DFT results

| Compound | System | Functional | Remark | Harmonic wavenumber [cm-1] |
|---|---|---|---|---|
| hydroxylated α-cristobalite SiO$_2$(101) (single silanols, 4.9 OH/nm²) | gain peak (mostly the antisymmetric C-H stretch of CH3 bonded to N; the lower in wavenumber of 2 such) in the infrared difference spectrum (after less before, reacting groups only, field normal to the surface, 20 cm-1 line width) of the step Hf-O-H* + Zr(NMe2)4 → Hf-O-Zr(NMe2)3* + HNMe2 (earlier: HfCl4 binds at O-H and loses Cl as HCl, then H2O replaces the grafted group's Cl with OH, releasing HCl (three times)), computational cell 1.6 nm² in area | r²SCAN+rVV10 | such values missed their lab check in r2SCAN+rVV10; the product may have lower forms | 2974 |